Formula & Space group & Functional & Remark & Formation enthalpy [eV/atom] \\
\hline
GaAgCa$_2$N & No. 11 & r²SCAN+SOC & doubtful: it includes the strain energy of another functional's geometry & -0.62 \\
ordered Sr$_{0.5}$Ca$_{0.5}$MgZnGe$_2$ & No. 21 & OFR2 & doubtful: it includes the strain energy of another functional's geometry & -0.42 \\
Sr$_6$SeTe$_5$ & No. 12 & DFT-HSE06 & - & -1.99 \\
CuPdBaSi & No. 160 & PET-MAD-S 1.6 (machine-learned potential) & - & -0.52 \\